* AsAuBa6 in P-31c: r²SCAN magnetization 0.003 T